Calculated properties

formula  symmetry  case  method  remark  result
Ti12CO3N2  Cmm2, no. 35  -  r2SCAN  doubtful: the cell and its end members may not have kept one structure  energy of mixing from Ti6C2N and Ti6O2N in the P42/mnm structure -12.36 meV/atom
In5Ga3  Fmmm, no. 69  -  HSE06  -  formation energy 0.05 eV/atom
(100) GaAlAsSb surface  Pmm2, no. 25  10.5 Å thick  HISS  -  ionization energy 5.32 eV
rock-salt ZrN  Fm-3m  Cr substituting for Zr, 12.5% Cr  PBEsol+SOC  -  density of states within about 0.4 eV of the Fermi level 0.448 states/eV per atom; net spin moment of the cell 1.796 μB; largest spin moment on one atom 2.048 μB; largest orbital moment on one atom, in size 0.029 μB